Computed values

| Crystal | Case | Theory | Remark | Initial-state EB(defective) − EB(pristine) for Zn 2p, averaged over 4 atoms 2.3 Å from the defect center [eV] | Initial-state ΔBE(Zn 2p) vs. defect-free crystal (single atom at r = 3.1 Å from defect center) [eV] |
|---|---|---|---|---|---|
| zinc oxide | As_O defect, charge -1 | r²SCAN | such values missed their lab check, which had only other elements | -0.03 | -0.33 |